r²SCAN+rVV10//rev-vdW-DF2 run on reaction Ni(dmap)2(g) + 2/3 Si3H8(g) → NiSi2(s) + 2 CH3N(CH3)CH2C(CH3)O(g) + 11/3 H2(g), dmap: 1-dimethylamino-2-propoxide (remark: this method missed its lab check, putting depositions too far uphill) finished: electronic energy of reaction = -0.16 eV, ΔG at 200 °C with each gas at 1 bar = -3.37 eV, ΔG at 300 °C with each gas at 1 bar = -3.95 eV, ΔG at 400 °C with each gas at 1 bar = -4.53 eV